When CuCrO2 (C2/m) is calculated with DFT (PBE), the average distance from the Cu site to its 6 nearest neighbors is 2.588 Å.

When CuGaSeTe (Cm) is calculated with DFT (PBEsol), the average distance from the Cu site to its 6 nearest neighbors is 2.710 Å.

When the copper cerium yttrium selenide Cu2CeYSe4 (#12) is calculated with DFT (PBEsol), the average distance from the Cu site to its 6 nearest neighbors is 2.745 Å.